Simulation summary

At the PET-OMat-S (machine-learned potential) level, tetragonal Ti$_{3}$MoC$_{4}$(100) surface (I4/mmm) (t$_{film}$ = 8.6 Å) shows a surface energy of 1.36 J/m².
According to r2SCAN, Rh on the Zn site ($\mathrm{Rh_{Zn}}$) in zinc-blende ZnSe (F$\bar{4}$3m) (1 in every 16 substituted) has a lattice constant a of 5.672 Å, a mean distance from the doped site to its 4 nearest neighbours of 2.493 Å and a change in volume per atom of 0.358 %.
At the PET-OMat-S (machine-learned potential) level, tetragonal FeCo$_{5}$Zn$_{2}$ (I4/mmm) shows an elastic constant C44 of 119.0 GPa, a Poisson's ratio (Hill average) of 0.330, a longitudinal speed of sound in a polycrystal of 5.360 km/s, a transverse speed of sound in a polycrystal of 2.702 km/s and an elastic Debye temperature of 398.0 K.
At the PBEsol level, Ta2CN (P-3m1) shows a density of states within about 0.4 eV of the Fermi level of 0.441 states/eV per atom.
At the r2SCAN level, triclinic Ca$_{3}$MgNb$_{2}$N$_{6}$ (P1) shows a bulk modulus of 97 GPa.
According to optB86b-vdW, Ag on the Mg site ($\mathrm{Ag_{Mg}}$) in rhombohedral K$_{2}$MgC$_{2}$O$_{6}$ (R$\bar{3}$m) (1 in every 4 substituted) (remark: doubtful: it includes the strain energy of another functional's geometry) has a substitution energy of 6.96 eV.
According to r2SCAN, hexagonal Zr$_{4}$GaSnC$_{2}$ (P$\bar{6}$m2) has a lattice constant a of 3.356 Å, a lattice constant c of 14.38 Å, a density of 6.836 g/cm³, a mean distance to the nearest neighbour of 2.491 Å and a shortest distance between two atoms of 2.307 Å.
According to r2SCAN-L, orthorhombic PdNi$_{2}$B (Cmcm) has a calculated band gap of 0.00 eV.